DFT results

crystal, symmetry, case, functional, E_vac − E_VBM [eV]
orthorhombic ZrO₂, Pnma, "(0 1 0) surface plane, d_slab = 8.0 Å", DFT-PBEsol, 7.29